Calculated properties

Calculations on AgCuZnAlSe4 (P3m1) with r2SCAN+rVV10 yield a ratio of the second-greatest to the greatest of the three principal plasma energies of 1, a share of sunlight that a flat surface absorbs of 74 %, a transmittance of daylight through a film 10 nm thick of 72 %, a plasmonic quality −ε1/ε2 at 1064 nm of 0.00, a reflectance at 1064 nm of 22 % and a contrast of the reflectance between polarisations at 1064 nm of 13 points.

With r2SCAN meta-GGA, we obtain for CoTi2NbS6 (R-3) a ratio of the second-greatest to the greatest of the three principal plasma energies of 1, a share of sunlight that a flat surface absorbs of 59 %, a transmittance of daylight through a film 10 nm thick of 46 %, a plasmonic quality −ε1/ε2 at 633 nm of 0.00, a reflectance at 633 nm of 38 % and a contrast of the reflectance between polarisations at 633 nm of 9 points.

Calculations on In2MoS2 (P-6m2) with r2SCAN meta-GGA yield a ratio of the second-greatest to the greatest of the three principal plasma energies of 1, a share of sunlight that a flat surface absorbs of 37 %, a transmittance of daylight through a film 10 nm thick of 38 %, a plasmonic quality −ε1/ε2 at 633 nm of 0.81, a reflectance at 633 nm of 65 % and a contrast of the reflectance between polarisations at 633 nm of 16 points.

Calculations on CsCl-type ScCu with r2SCAN+rVV10 yield a ratio of the second-greatest to the greatest of the three principal plasma energies of 1, a share of sunlight that a flat surface absorbs of 39 % and a transmittance of daylight through a film 10 nm thick of 54 %.

With r2SCAN+rVV10, we obtain for Ta3S2 (Aem2) (remark: only rough, in a semimetal) a ratio of the second-greatest to the greatest of the three principal plasma energies of 0.88.

With r2SCAN meta-GGA, we obtain for Mg2TiVWN5 (P6_3mc) (wavelength: 633, thickness: 10) (remark: only rough, in a semimetal) a ratio of the second-greatest to the greatest of the three principal plasma energies of 0.59.

Calculations on Hf8C4N3 (C2/m) with r2SCAN meta-GGA yield a ratio of the second-greatest to the greatest of the three principal plasma energies of 0.93, a share of sunlight that a flat surface absorbs of 48 %, a transmittance of daylight through a film 10 nm thick of 34 %, a plasmonic quality −ε1/ε2 at 633 nm of 0.00, a reflectance at 633 nm of 49 % and a contrast of the reflectance between polarisations at 633 nm of 1 points.

With r2SCAN meta-GGA, we obtain for Mg3AlHf12C4N12 (Im-3m) a ratio of the second-greatest to the greatest of the three principal plasma energies of 1, a share of sunlight that a flat surface absorbs of 52 %, a transmittance of daylight through a film 200 nm thick of 3 %, a plasmonic quality −ε1/ε2 at 555 nm of 0.00, a reflectance at 555 nm of 12 % and a contrast of the reflectance between polarisations at 555 nm of 0 points.